DFT results

Q: What does DFT-r2SCAN give for CaAs₂O₆ (space group #162)?
A: The atomic volume is 11.5 Å3/atom.

Q: What does DFT-HSE06 give for CsBrClF (space group #99)?
A: The calculated smallest direct gap is 3.71 eV.

Task: estimate the DFT-HSE06 result for KCoC₄O₄ (space group #146).
Answer: calculated smallest direct gap 5.28 eV

Task: estimate the a calculation of effective masses (r²SCAN on HSE06's structure, without spin-orbit coupling) result for monoclinic InGaO3 (space group C2/m).
Answer: direction-averaged hole mass 3.84 m_0, DOS effective mass of electrons mde 0.24 m_0, effective electron mass mn* in the direction of lowest mass 0.24 m_0, m*e along the heaviest axis 0.26 m_0, CB to CB+1 separation ΔE at the CBM k-point 3.88 eV and hole density-of-states effective mass 12.56 m_0

Q: What does GW (G₀W₀@r²SCAN) give for Ir₂S₃ (space group #60)?
A: The calculated bandgap is 1.52 eV.

Q: What does r²SCAN+U give for CaCoSi2O6 (space group C2/c)?
A: The net spin moment is 0.00 Bohr magnetons per atom.

Task: estimate the r²SCAN+U result for La₂FeVO₆ (space group #14).
Answer: crystallographic density Dx 6.54 g/cc and decomposition energy ΔEd (compound minus competing phases) 7 meV per atom

Q: What does r²SCAN+rVV10 give for RaAgO₂ (space group #63)?
A: The crystallographic density Dx is 8.00 g/cc, the decomposition energy ΔEd (compound minus competing phases) is 50 meV per atom, the cohesive energy of the solid is 4.15 eV/atom and the DOS at the Fermi level is 0.16 per eV per atom.

Q: What does evGW0 give for tetragonal rutile SnO₂?
A: The calculated bandgap is 3.26 eV.
When SnO2 (P42/mnm) is measured, the band gap is 3.5 eV (rutile).

Q: What does r²SCAN+rVV10 give for LaTe₂ (space group #129)?
A: The net spin moment is 0.00 Bohr magnetons per atom.

Task: estimate the DFT-r2SCAN result for chalcopyrite LiAlTe₂.
Answer: crystallographic density Dx 3.97 g/cc, decomposition energy ΔEd (compound minus competing phases) -57 meV per atom and cohesive energy of the solid 3.28 eV/atom

Q: What does DFT-r2SCAN give for Ac₂Ge₃O₉ (space group #197) (remark: without LO-TO splitting)?
A: The highest-frequency Γ mode without LO–TO splitting is 706 1/cm.